formula, symmetry, system, functional, result
MgY2GeSb, Pmc21, -, PET-MAD-S 1.6 (machine-learned potential), energy of formation -0.88 eV per atom
zinc-blende tin carbide(110), -, 10.8 Å thick hydrogen-passivated film, DFT-PBE, ionization potential 4.52 eV